First-principles data

r2SCAN gives an O atom (bonded to 3 In and 1 Ga; 3.78 Å from the defect) at interstitial H (charge +1; as a hydroxyl; nearest metals Ga at 2.4 Å, Ga at 2.5 Å, Zn at 2.7 Å, Ga at 3.0 Å and Ga at 3.1 Å) in InGaZnO4 in the amorphous state (remark: such values missed their lab check; a learned potential made the glass) an oxygen-17 quadrupolar coupling C_Q of -2.11 MHz and an electric-field-gradient (EFG) asymmetry η of 0.88.